## corundum (aluminium oxide), vacancy–H defect pair (V_Al–H_i), charge -1, spin 1/2, about C1 symmetry, nucleus: O with 3 Al at 1.87 to 1.94 Å, with the most spin
HSE06 results
isotropic ¹⁷O hyperfine coupling a: -48.1 MHz
axial ¹⁷O hyperfine coupling b (A∥ = a + 2b): -120 MHz
quadrupole coupling eQVzz/h of ¹⁷O: -13.0 MHz
field-gradient asymmetry η: 0.22
net spin on the atom (in its Voronoi cell): 0.767 electrons
net s spin on the atom (in its PAW sphere): 0.012 electrons

## monoclinic HfO2 (P21/c), La on Hf's site next to interstitial H, charge +1, spin 1/2, about C1 symmetry, nucleus: O with 1 O at 2.09 Å and 4 Hf at 2.20 to 2.47 Å, 2.09 Å from the atom with the most spin
PBEsol on HSE06 geometries results
isotropic ¹⁷O hyperfine coupling a: -52.8 MHz
axial ¹⁷O hyperfine coupling b (A∥ = a + 2b): -61.6 MHz
quadrupole coupling eQVzz/h of ¹⁷O: -5.64 MHz
net spin on the atom (in its Voronoi cell): 0.392 electrons

## alpha-quartz silicon dioxide (P3_221, #154), C–Sn defect pair (C_O–Sn_Si), charge -1, spin 1/2, about C1 symmetry, nucleus: O with 2 Si at 1.60 to 1.64 Å, 2.81 Å from the atom with the most spin
r2SCAN on HSE06 geometries results
remark: in a test radical the isotropic part was over 25% off the all-electron value
isotropic ¹⁷O hyperfine coupling a: -9.87 MHz
axial ¹⁷O hyperfine coupling b (A∥ = a + 2b): -6.06 MHz

## monoclinic zirconium oxide (P2_1/c, #14), Cl at the O position, charge 0, spin 1/2, on the O site with 3 Zr at a mean 2.09 Å, about C1 symmetry, nucleus: O with 4 Zr at 2.10 to 2.30 Å, 2.1 Å from the atom with the most spin
PBEsol on HSE06 geometries results
isotropic ¹⁷O hyperfine coupling a: 2.28 MHz
axial ¹⁷O hyperfine coupling b (A∥ = a + 2b): -5.77 MHz
quadrupole coupling eQVzz/h of ¹⁷O: -0.36 MHz
net spin on the atom (in its Voronoi cell): 0.065 electrons

## InGaZnO4 (P2/m), N on O's site next to N on O's site, Ga and Zn ordered in rows, charge +3, spin 1/2, on the O site with 2 Ga and 2 Zn at a mean 1.99 Å and the O site with 1 Ga and 3 In at a mean 2.15 Å, about Cs symmetry, nucleus: O with 1 Zn at 1.94 Å and 3 In at 2.14 to 2.30 Å, 2.76 Å from the atom with the most spin, mean of 2 alike
r2SCAN on HSE06 geometries results
remark: in a test radical the isotropic part was over 25% off the all-electron value
isotropic ¹⁷O hyperfine coupling a: -1.70 MHz
axial ¹⁷O hyperfine coupling b (A∥ = a + 2b): -3.52 MHz

## hafnon (hafnium orthosilicate), B at the Si position, charge 0, spin 1/2, about Cs symmetry, nucleus: O with 1 B at 1.45 Å and 2 Hf at 2.14 to 2.22 Å, 2.5 Å from the atom with the most spin, mean of 2 alike
PBEsol on HSE06 geometries results
isotropic ¹⁷O hyperfine coupling a: -3.21 MHz
axial ¹⁷O hyperfine coupling b (A∥ = a + 2b): -16.3 MHz
quadrupole coupling eQVzz/h of ¹⁷O: -2.92 MHz
net spin on the atom (in its Voronoi cell): 0.105 electrons

## wurtzite zinc(II) oxide, Cu–N defect pair (Cu_Zn–N_O), charge +2, spin 1, about Cs symmetry, nucleus: O with 4 Zn at 1.92 to 2.02 Å, 3.93 Å from the atom with the most spin
HSE06 results
remark: rough, as it's sensitive to the k-mesh
isotropic ¹⁷O hyperfine coupling a: -1.33 MHz
axial ¹⁷O hyperfine coupling b (A∥ = a + 2b): -0.32 MHz

## bixbyite indium sesquioxide (Ia-3, #206), Ge–N defect pair (Ge_In–N_O), charge +3, spin 1/2, on the In site with 6 O at a mean 2.19 Å, about C1 symmetry, nucleus: O with 1 N at 1.35 Å and 2 In at 2.30 to 2.33 Å, 1.35 Å from the atom with the most spin
DD-PBE0 on HSE06 geometries results
isotropic ¹⁷O hyperfine coupling a: -22.2 MHz
axial ¹⁷O hyperfine coupling b (A∥ = a + 2b): -40.0 MHz
quadrupole coupling eQVzz/h of ¹⁷O: -11.4 MHz
net spin on the atom (in its Voronoi cell): 0.222 electrons